With PBEsol on HSE06 geometries, we obtain for a substitutional Tl atom in diamond cubic elemental silicon (space group No. 227) (charge 0, spin 1/2, about C3v symmetry, nucleus: Si with 3 Si at 2.33 Å and 1 Tl at 2.64 Å, with the most spin) (remark: probably depends on the cell's size) an atomic spin population (Voronoi partitioning) of 0.120 electrons.